Computed values

Hf(OH)2F–OHf(OH)3 + H3O⁺(aq) (Hf–O acid hydrolysis, HfO2 cluster model), 3 further explicit waters, etchant at 1 mol/L, hydrolysis | PBE0-D3(BJ)/SMD//B3LYP-D4 (remark: this method missed its lab check; includes the metal's uptake of water; the metal may hold too few waters; forms with a further bridge, which can be much lower, were left out) | reactant-complex free energy at 25 °C, referenced to the free reactants -112.2 kJ mol⁻¹ | Gibbs free energy of activation for Hf–O bond cleavage at 25 °C relative to the separated reactants -55.1 kJ mol⁻¹ | free energy of the product complex with respect to the isolated reactants at 25 °C -76.6 kJ mol⁻¹
aqueous oxidation of the Si-Si bond of Si(SiH3)F2-SiH3 (a cluster model of silicon) by H2O2 with F⁻, 3 further explicit waters, etchant at 1 mol/L, its parts already together, multistep oxidation | ωB97M-V/C-PCM//B3LYP-D4 (remark: this method missed its lab check) | reactant-complex free energy at 25 °C, referenced to the free reactants 19.5 kJ mol⁻¹ | G(TS1) − ΣG(isolated reactants) at 25 °C (Si–O bond formation and 2 H transfers) 19.7 kJ mol⁻¹ | ΔG of the adduct intermediate with respect to the separate reactants at 25 °C 2.7 kJ mol⁻¹ | TS2 free energy at 25 °C referenced to infinitely separated reactants (Si-O bond making, Si-Si and O-O bond breaking, 3 H transfers) 36.7 kJ mol⁻¹ | free energy of the product complex with respect to the isolated reactants at 25 °C -567.6 kJ mol⁻¹
HCl-mediated Ge–O cleavage of Ge(OH)2F-OSiH3 in water (cluster model for the oxide of SiGe), 3 further explicit waters, etchant at 1 mol/L, its parts already together, associative path | LC-ωPBE-D3(BJ)/SMD//B3LYP-D4 (remark: this method missed its lab check) | reactant-complex free energy at 25 °C, referenced to the free reactants 21.1 kJ mol⁻¹ | free energy of the Ge–Cl bond-forming transition state TS1 relative to the isolated reactants at 25 °C 24.6 kJ mol⁻¹ | Gibbs free energy of the first intermediate (adduct) relative to the separated reactants at 25 °C 8.8 kJ mol⁻¹ | G_rel of intermediate 2 (adduct, 25 °C, reference: reactants at infinite separation) 20.1 kJ mol⁻¹ | relative Gibbs energy of TS3 (Ge-O scission, 25 °C, separated reactants = 0) 32.9 kJ mol⁻¹ | free energy of the product complex with respect to the isolated reactants at 25 °C 20.6 kJ mol⁻¹
aqueous cleavage of the Si-Si bond of Si(OH)3-SiH2BH3⁻ (a cluster model of boron-doped silicon) by F⁻, 3 further explicit waters, etchant at 1 mol/L, associative path | LC-ωPBE-D3(BJ)/SMD//B3LYP-D4 (remark: this method missed its lab check; continuum solvation is poor at so high a charge) | reactant-complex free energy at 25 °C, referenced to the free reactants 31.4 kJ mol⁻¹ | free energy of the Si–F bond-forming transition state TS1 relative to the isolated reactants at 25 °C 68.7 kJ mol⁻¹ | ΔG of the adduct intermediate with respect to the separate reactants at 25 °C 59.3 kJ mol⁻¹ | ΔG(TS2) vs. separated reactants (Si-Si breaks, H transfer, 25 °C) 135.7 kJ mol⁻¹ | free energy of the product complex with respect to the isolated reactants at 25 °C -63.8 kJ mol⁻¹
the aqueous cleavage of the Si-O bond of SiF3-OSi(OH)F2 (a cluster model of SiO2) by HF, 3 further explicit waters, etchant at 1 mol/L, associative path | ωB97M-V/C-PCM//B3LYP-D4 (remark: this method missed its lab check) | reactant-complex free energy at 25 °C, referenced to the free reactants 17.7 kJ mol⁻¹ | G(TS1) − G(separated reactants) for Si–F bond formation with H transfer at 25 °C 29.8 kJ mol⁻¹ | Gibbs free energy of the first intermediate (adduct) relative to the separated reactants at 25 °C 8.0 kJ mol⁻¹ | ΔG(separated reactants → transition state 2) for forming the Si–O bond at 25 °C 22.6 kJ mol⁻¹ | G_rel of intermediate 2 (adduct, 25 °C, reference: reactants at infinite separation) 25.2 kJ mol⁻¹ | relative Gibbs energy of intermediate 3 (adduct, 25 °C, separated reactants = 0) 4.2 kJ mol⁻¹
Ge-Si bond oxidation in an aqueous medium with Cl2 as the oxidizing agent (SiGe represented by a GeH2(SiH3)-SiH3 cluster), 3 further explicit waters, etchant at 1 mol/L, one-step oxidation | r²SCAN-D4/SMD//B3LYP-D4 (remark: this method missed its lab check) | reactant-complex free energy at 25 °C, referenced to the free reactants 29.6 kJ mol⁻¹ | ΔG(separated reactants → TS, 25 °C) for concerted formation of Ge–Cl and Si–Cl and cleavage of Ge–Si and Cl–Cl 68.9 kJ mol⁻¹ | free energy of the product complex with respect to the isolated reactants at 25 °C -313.8 kJ mol⁻¹
Si-Si oxidation step for SiGe in aqueous H2O2 (cluster model: SiH(GeH3)(SiH3)-SiH3), 3 further explicit waters, etchant at 1 mol/L, multistep oxidation | ωB97M-V/SMD//B3LYP-D4 (remark: this method missed its lab check) | reactant-complex free energy at 25 °C, referenced to the free reactants 27.8 kJ mol⁻¹ | G(TS1) − ΣG(isolated reactants) at 25 °C (Si–O bond formation and 2 H transfers) 107.4 kJ mol⁻¹ | ΔG of the pre-cleavage intermediate measured from the separated reactants at 25 °C 106.7 kJ mol⁻¹ | Gibbs free energy of TS2 (Si–O formation, Si–Si and O–O cleavage, H transfer) relative to the separated reactants at 25 °C 134.2 kJ mol⁻¹ | free energy of the product complex with respect to the isolated reactants at 25 °C -450.0 kJ mol⁻¹
aqueous cleavage of the Si-Si bond of SiH2-SiH2 in the ring SiH2(SiH2)5 (a cluster model of amorphous silicon) by water, 3 further explicit waters, in pure water, associative path | LC-ωPBE-D3(BJ)/SMD//B3LYP-D4 (remark: this method missed its lab check) | reactant-complex free energy at 25 °C, referenced to the free reactants 20.9 kJ mol⁻¹ | Gibbs free energy of the first intermediate (adduct) relative to the separated reactants at 25 °C 122.6 kJ mol⁻¹ | G_rel of the second TS (Si–Si bond rupture, 25 °C, zero at the isolated reactants) 139.6 kJ mol⁻¹ | second-intermediate free energy referenced to the free reactants (bond broken, entering group bonded to the centre, 25 °C) 123.1 kJ mol⁻¹ | free energy of the product complex with respect to the isolated reactants at 25 °C -27.5 kJ mol⁻¹
aqueous Nb-O scission with HF2⁻ as the etching species (NbO(OH)2-ONbO(OH)2 cluster for Nb2O5), 3 further explicit waters, etchant at 1 mol/L, a path on which the metal first binds the new group | r²SCAN-D4/SMD//B3LYP-D4 (remark: this method missed its lab check; includes the metal's uptake of water; the metal may hold too few waters; forms with a further bridge, which can be much lower, were left out) | reactant-complex free energy at 25 °C, referenced to the free reactants -20.4 kJ mol⁻¹ | Gibbs free energy of the first intermediate (bond intact, new non-water ligand on the metal) relative to the separated reactants at 25 °C -68.7 kJ mol⁻¹ | ΔG(separated reactants → transition state 2) for forming the Nb–F bond at 25 °C -39.3 kJ mol⁻¹ | second-intermediate free energy referenced to the free reactants (bond not yet broken, entering group other than water bonded to the metal, 25 °C) -92.3 kJ mol⁻¹ | ΔG‡ for H transfer via TS3 measured from the separated reactants at 25 °C -59.0 kJ mol⁻¹ | relative Gibbs energy of IM3 (bond unbroken, new non-aqua ligand on the metal center, separated reactants = 0, 25 °C) -69.1 kJ mol⁻¹
the aqueous oxidation of the Si-Si bond of SiH2(OH)-Si(OH)3 (a cluster model of silicon) by H2O2, 3 further explicit waters, etchant at 1 mol/L, multistep oxidation | ωB97M-V/C-PCM//B3LYP-D4 (remark: this method missed its lab check) | reactant-complex free energy at 25 °C, referenced to the free reactants 10.7 kJ mol⁻¹ | ΔG of the adduct intermediate with respect to the separate reactants at 25 °C 82.3 kJ mol⁻¹ | Gibbs free energy of TS2 (Si–O formation, Si–Si and O–O cleavage, H transfer) relative to the separated reactants at 25 °C 86.0 kJ mol⁻¹ | free energy of the product complex with respect to the isolated reactants at 25 °C -584.0 kJ mol⁻¹
aqueous cleavage of the Si-O bond of SiF3-OB(OH)3⁻ (a cluster model of borosilicate glass) by F⁻, 3 further explicit waters, etchant at 1 mol/L, associative path | PBE0-D3(BJ)/SMD//B3LYP-D4 (remark: this method missed its lab check; continuum solvation is poor at so high a charge) | reactant-complex free energy at 25 °C, referenced to the free reactants 38.8 kJ mol⁻¹ | free energy of the Si–F bond-forming transition state TS1 relative to the isolated reactants at 25 °C 46.1 kJ mol⁻¹ | Gibbs free energy of the first intermediate (adduct) relative to the separated reactants at 25 °C 2.9 kJ mol⁻¹ | ΔG(separated reactants → transition state 2) for forming the Si–O bond at 25 °C 40.0 kJ mol⁻¹ | G_rel of intermediate 2 (adduct, 25 °C, reference: reactants at infinite separation) 24.2 kJ mol⁻¹ | ΔG(separated reactants → TS3) at 25 °C with 2 H transfers in TS3 49.1 kJ mol⁻¹
hydrolytic cleavage of the Ge-Ge bond of GeH2F-GeH3 in liquid water (cluster model for Ge), 3 further explicit waters, in pure water, associative path | PBE0-D3(BJ)/SMD//B3LYP-D4 (remark: this method missed its lab check) | reactant-complex free energy at 25 °C, referenced to the free reactants 23.0 kJ mol⁻¹ | Gibbs free energy of the first intermediate (adduct) relative to the separated reactants at 25 °C 78.3 kJ mol⁻¹ | G_rel of the second TS (Ge–Ge bond rupture, 25 °C, zero at the isolated reactants) 144.8 kJ mol⁻¹ | second-intermediate free energy referenced to the free reactants (bond broken, entering group bonded to the centre, 25 °C) 132.9 kJ mol⁻¹ | free energy of the product complex with respect to the isolated reactants at 25 °C 21.5 kJ mol⁻¹